First-principles data

LDA against the same mixture relaxed again gives CeRh4Y (F-43m) (compare: mixture) a LDA decomposition energy (compound minus competing-phase mixture) of 16 meV per atom.